DFT results

bare Si(100), with buckled dimers (p(2×2)), C atom (bonded to 3 H and N; one of 4 alike) of intact adsorbed Hf(NEtMe)4, coverage 0.42 per nm²
functional: HSE06 ΔSCF on r²SCAN+rVV10 geometries
remark: its lab check passed, but had no case like this
C 1s BE (vs. E_vac of the adsorbate-free surface, one-point calibration to experiment): 290.86 eV

alpha-quartz O2Si, substitutional S impurity at the O site paired with the O vacancy, charge -1, spin 1/2, about C1 symmetry, nucleus: Si with 3 O at 1.66 to 1.68 Å and 1 Si at 2.37 Å, 2.37 Å from the atom with the most spin
functional: DD-PBE0 on HSE06 geometries
remark: a lower, rearranged state exists
net unpaired spin inside the atomic Voronoi polyhedron: 0.325 electrons

Ir(CH2CHCH) adsorbed on Si-terminated IrSi(011) (axes b < a < c) precovered with 15.3 Si per nm², A = 1.57 nm²
functional: RPBE//rev-vdW-DF2
remark: the same calculation in rev-vdW-DF2 missed its lab check on clean surfaces; the surface itself rearranges; the layer is metastable
formation energy with Ir(s), CH4(g) and H2(g) as reference states: 2.31 eV

tetragonal (P4mm) PbZr0.5Ti0.5O3(001) sandwiched between LaO-terminated LaNiO3(001) electrodes under short-circuit conditions, 17 cation layers thick, (Zr,Ti)O2-terminated, ordered alloy, cubic perovskite LaNiO3 electrodes strained to the film, abrupt single-domain model
functional: LDA on r²SCAN+rVV10 geometries
remark: not checked against measurements; the electrode is strained by up to 5.1%; sensitive to spin; carriers spilled into the film in r2SCAN+rVV10, so barriers and fields reflect a pinned band edge, not the interface
normal component of the electric field within the film (negative if directed against the polarisation): -5.0 MV/cm

bare Si0.5Ge0.5(100) in the p(2×2) buckled-dimer reconstruction, surface Si atom (bonded to Si and 2 Ge, and to Cl of the adsorbate; 0.7 Å below the adsorbate-free surface's top heavy atom) beside intact adsorbed HfCl4, surface concentration Γ = 0.82 nm⁻²
functional: r²SCAN+rVV10
remark: one random arrangement of the alloy
d(Si–Si): 2.33 Å
minimum Si–Ge bond length: 2.39 Å
largest bonded Si–Ge distance: 2.46 Å
Si–Cl bond length to the adsorbate: 2.31 Å

monoclinic HfO2 in P2_1/c, #14, substitutional Zr impurity at the Hf site paired with the O vacancy, charge -1, spin 1/2, on the O site with 4 Hf at a mean 2.20 Å, about C1 symmetry, nucleus: Hf with 6 O at 2.02 to 2.28 Å, 3.28 Å from the atom with the most spin
functional: r²SCAN on HSE06 geometries
net unpaired spin inside the atomic Voronoi polyhedron: 0.063 electrons

the reaction HCOOH* → HCO* + OH* on Mo(321) precovered with 6.3 Br per nm², 1.11 nm² cell
functional: harmonic transition-state theory on RPBE//rev-vdW-DF2
remark: any barrier to entering the layer is left out
log10 of the unblocked reaction probability per gas-surface encounter at 300 °C (no blocking by the layer): -12.0

complex of C_Te and an adjacent in-plane V_Te in a free-standing 2H-phase MoTe2 monolayer
functional: r²SCAN+rVV10+SOC
remark: such values missed their lab check
charge-state transition level (+/0) referenced to the VBM: -0.25 eV
charge-state transition level (+/0) under the CBM: 1.29 eV
CTL (+1/0) w.r.t. vacuum: -5.20 eV
charge-state transition level (0/-) referenced to the VBM: 0.66 eV
charge-state transition level (0/-) under the CBM: 0.37 eV
CTL (0/-1) w.r.t. vacuum: -4.28 eV

diffusion of nitrogen along the Σ5 (310)[001] symmetrical tilt grain boundary in body-centered cubic tantalum
functional: DFT-r2SCAN
remark: this method missed its lab check
interstitial N migration energy along [001]: 1.40 eV
interstitial N migration energy along [1-30]: 1.40 eV

amorphous InGaZnO_x (In/Ga/Zn molar ratio 4/1/1), Zn atom (bonded to 5 O at 2.00 to 2.13 Å), quenched structure 7, no defects
functional: LAK on r²SCAN geometries
remark: such values missed their lab check; a learned potential made the glass
electric quadrupole interaction constant C_Q(⁶⁷Zn): -11.2 MHz

4H-CSi in P6_3mc, #186, antisite C on the Si sublattice paired with a substitutional vanadium impurity at the Si site, 4H polytype, charge +1, on the Si site with 4 C at 1.88 to 1.89 Å and the Si site with 4 C at 1.89 to 1.90 Å, atom: V with 4 C at 1.91 to 1.97 Å, part of the defect
functional: PBEsol ΔSCF on r²SCAN geometries
remark: such values missed their lab check, which had only other elements; less sure, as charge may have moved towards the hole
core-level V 2p binding-energy shift relative to vanadium (V, not a vacancy) on Si's site at charge +1: -0.07 eV

CTa2 in P-3m1, #164, vacancy-assisted Hf migration, occupying the Ta lattice site, associated with a missing Ta atom
functional: DFT-r2SCAN
Hf magnetic moment at the saddle point: 0 μ_B
relaxation volume at the saddle point: -0.1 Å^3
nearest hafnium-carbon distance at the transition state: 2.21 Å
nearest hafnium-tantalum distance at the transition state: 2.79 Å

gas-phase dissociative ionization e⁻ + Hf(NMe2)3(SMe) → Hf(NMe2)2(SMe)⁺ + NMe2 + 2 e⁻
functional: ωB97M-V//ωB97X-D3(BJ)
remark: not checked against measurements
thermochemical reaction threshold ΔE(0 K): 9.81 eV

hexagonal GeO2, H at an interstitial site paired with H at an interstitial site, charge +1, spin 1/2, about C1 symmetry, nucleus: Ge with 4 O at 1.73 to 1.74 Å, 3.3 Å from the atom with the most spin
functional: r²SCAN on HSE06 geometries
remark: this charge is never the stable one
e²qQ/h of ⁷³Ge: 9.15 MHz
net unpaired spin inside the atomic Voronoi polyhedron: 0.015 electrons

transition state of the gas-phase protolysis MoCp2Cl2 + N2H4 → Mo(NH2NH)CpCl2 + CpH, singlet reaction channel
functional: ωB97X-D3(BJ)
d(H–C) of the forming bond: 1.37 Å
Mayer's bond order for the nascent hydrogen-carbon bond: 0.54

β-Si3N4(0001) with NH2 at 6.0 × 10¹⁴ cm⁻² and NH at 6.0 × 10¹⁴ cm⁻², reaction Ga-N-H* + AlMe3 → Ga-N-AlMe2* + CH4 (next cycle's ligand exchange; following N-H* + GaMe3 → N-GaMe2* + CH4 and then N-GaMe2* + NH3 → N-GaMe(NH2)* + CH4 and then N-GaMe(NH2)* + NH3 → N-Ga(NH2)2* + CH4; the grafted Ga is bonded to one N and one NH2 of the surface), simulation cell of area 1.50 nm²
functional: rev-vdW-DF2//r²SCAN+rVV10
remark: not checked against measurements
initial-state adsorption energy ΔE_ads (negative if energetically favourable): -1.67 eV
ΔE from infinitely separated reactants to infinitely separated products: -1.24 eV
overall reaction energy at the most favourable site found (isolated reactants → isolated products): -1.91 eV
energy of the adsorbed products relative to the separated reactants, prior to desorption: -1.34 eV
desorption energy of the gas-phase product: 0.10 eV

HfSiO4 in I41/amd, Mg on Si's site
functional: r²SCAN with HSE06 band edges + a polaron self-interaction correction
remark: such peaks were too low in GaN
vertical emission energy for radiative electron capture by the -1 state: 4.00 eV

diamond-cubic Ge in Fd-3m, Mg on Ge's site, at the measured lattice, charge -1, spin 1/2, about Cs symmetry, nucleus: Ge with 4 Ge at 2.44 to 2.46 Å, 6.32 Å from the atom with the most spin, mean of 2 alike
functional: r²SCAN on HSE06 geometries
remark: not fully relaxed; probably depends on the cell's size; sensitive to the k-mesh; the isotropic part lacks core polarization
isotropic component of the germanium-73 hyperfine tensor: -1.78 MHz
⁷³Ge dipolar hyperfine constant T (A∥ = a_iso + 2T): -1.41 MHz

Ti in P63/mmc, Nb on Ti's site at the top of the slip by 1/3[-12-10] on (10-10)
functional: DFT-r2SCAN
remark: this method probably overstates the magnetism
nearest-neighbor distance of Nb on the site nearest the fault plane: 2.708 Å
shortest interatomic distance to Nb at a site far from the fault: 2.879 Å

periodic bulk crystal of MnCl2 in R-3m, etch reaction MnCl2(s) + H(Me2amd)(g) → MnCl(Me2amd)(g) + HCl(g) (Me2amd = N,N'-dimethylacetamidinate)
functional: rev-vdW-DF2//r²SCAN+rVV10
remark: only r2SCAN+rVV10 has a lab check's verdict
overall reaction energy per removed atom: 2.26 eV

reaction [Au(C2H3N3)(OH)] + C2H2N3⁻ ⇌ [Au(C2H2N3)2]⁻ + H2O in aqueous solution, ligand, in any protonation state: 1,2,4-triazole
functional: PBE0-D3(BJ)/SMD//B3LYP-D4 with no outer waters
remark: the same calculation in ωB97M-V/SMD missed its lab check; the method's mean absolute error on like measurements is 10.0 log units
common logarithm of the equilibrium binding constant at 25 °C: 15.2

β-Ga2O3 in C2/m, #12, substitutional Fe impurity at the Ga site paired with a substitutional Zn impurity at the Ga site, charge +2, spin 3, on the Ga site with 4 O at a mean 1.84 Å and the Ga site with 6 O at a mean 2.00 Å, about C1 symmetry, nucleus: Fe with 6 O at 1.78 to 2.16 Å, part of the defect and with the most spin
functional: DFT-HSE06
remark: the ground state is unsure
net unpaired spin inside the atomic Voronoi polyhedron: 3.609 electrons
s-projected spin magnetization within the atom's PAW sphere: 0.017 electrons
spin-up minus spin-down p occupation in the atom's PAW sphere: 0.025 electrons
Nd↑ − Nd↓ in the atom's PAW sphere: 3.540 electrons

NNb in P-6m2, #187, vacancy-assisted Ca migration, occupying the Nb lattice site, associated with a missing Nb atom
functional: optB86b-vdW on r²SCAN geometries
remark: not checked against measurements; a structure wasn't relaxed in its final electronic state
solute–vacancy binding energy (positive = attractive): 0.71 eV

cubic O3Y2 in Ia-3, #206, Mn at an interstitial site, at the lowest point of the migration energy curve
functional: DFT-HSE06
remark: depends on the cell's size; a rival form or path lies close; the supercell may bias an open shell's anisotropy; not checked against measurements
lowest eigenvalue of the elastic dipole tensor in charge state +3, with the Fermi level at the VBM (positive for lattice expansion): 8.5 eV
middle of the three eigenvalues of the elastic dipole P, charge state q = +3, Fermi level pinned at the VBM, P > 0 for expansion: 14.2 eV
largest principal value of the elastic dipole tensor in charge state +3 with the Fermi level at the VBM (positive for lattice expansion): 16.1 eV

the reaction PH2* → PH* + H* on Al/Cu-terminated θ-CuAl2(101)
functional: r²SCAN+rVV10//rev-vdW-DF2
remark: not checked against measurements
ΔE_rxn (species adsorbed separately): -0.28 eV

bare α-Al2O3(0001), surface O atom (bonded to 3 Al, and to Ti of the adsorbate; 0.1 Å below the adsorbate-free surface's top heavy atom; O-Al 1.83 to 2.07 Å, O-adsorbate Ti 1.97 Å; one of 2 alike) beside intact adsorbed TiBr4, coverage 0.73 per nm²
functional: PBEsol ΔSCF on r²SCAN+rVV10 geometries
remark: its lab check passed, but had no case like this; partly dissociated, with a bond stretched by over 18%
O 1s BE (vs. E_vac of the adsorbate-free surface, one-point calibration to experiment): 536.38 eV
oxygen 1s core-electron binding energy shift (ΔCEBE) from the same level in the substrate: 0.92 eV

wurtzite AlN in P63mc, Li on Al's site next to Ti on Al's site, charge +1, spin 1, about C1 symmetry, nucleus: N with 3 Al at 1.89 to 1.90 Å and 1 Li at 2.28 Å, 3.45 Å from the atom with the most spin
functional: r²SCAN on HSE06 geometries
remark: the ground state is unsure
¹⁴N quadrupole coupling constant e²qQ/h: 4.91 MHz
net unpaired spin inside the atomic Voronoi polyhedron: 0.671 electrons

amorphous In-Zn-O with In:Zn = 1:2, O atom (bonded to 2 In and 2 Zn; 2.86 Å from the defect) at an O vacancy holding one H (charge -1; as H on metal; the missing O was bonded to 3 In and 1 Zn; nearest metals In at 2.2 Å, In at 2.2 Å, Zn at 2.3 Å, In at 2.3 Å and In at 3.1 Å)
functional: LAK on r²SCAN geometries
remark: such values missed their lab check; a learned potential made the glass; it may ionize in a larger cell; metals trap two of the electrons, and in HSE06 such forms are almost never as stable as charge +1
C_Q(¹⁷O): -2.48 MHz

GaAs (110) face with all top gallium sites singly occupied by OH and all top arsenic sites singly occupied by hydrogen, surface O atom (bonded to H and Ga, and to Zn of the adsorbate; level with the adsorbate-free surface's top heavy atom) beside the adsorbed product of the step O-H* + ZnEt2 → O-ZnEt* + C2H6, surface concentration Γ = 0.74 nm⁻²
functional: r²SCAN+rVV10
remark: the surface is metastable, as it has a lower form; the product may have lower forms
O–H bond length: 0.96 Å
O–Ga bond length: 1.85 Å
O–Zn bond length to the adsorbate: 2.21 Å

hydroxylated anatase TiO2(001) at a terminal OH coverage of 4.7 nm⁻², O atom (in C6H18N3O3Ti; bonded to H and O; donating an H bond to O) of the adsorbed product of the step O-Ti(NMe2)3* + O3 → O-Ti(NMe2)2(NMeCH2-OOOH)* (earlier: Ti(NMe2)4 binds at O-H and loses NMe2 as HNMe2), surface concentration Γ = 0.78 nm⁻²
functional: r²SCAN+rVV10
remark: the real surface's full reconstruction is left out; the product may have lower forms
O–H bond length: 0.98 Å
d(O–O): 1.41 Å
H-to-acceptor separation in the H bond donated to oxygen: 2.05 Å
vertical distance above the highest heavy atom of the adsorbate-free surface: 1.3 Å

zinc-blende AlAs, substitutional O impurity at the As site paired with a substitutional Si impurity at the Al site, charge 0, C3v symmetry, atom: the defect's Si, with 3 As as neighbours
functional: DFT-r2SCAN
maximum eigenvalue of the atom's 3×3 on-site Hessian block (all other atoms frozen): 7.85 eV/Å²
intermediate principal value of the onsite force-constant tensor Φii (all other atoms clamped): 7.83 eV/Å²
lowest eigenvalue of the single-atom Hessian (all other atoms frozen): 7.52 eV/Å²

BN in F-43m, Ni on B's site, net spin 2 μB at charge -1 and 1 μB at charge -2
functional: DFT-r2SCAN
ΔQ in the one-dimensional configuration coordinate diagram (-1/-2): 0.71 amu^½ Å
max. atomic displacement, -1/-2: 0.07 Å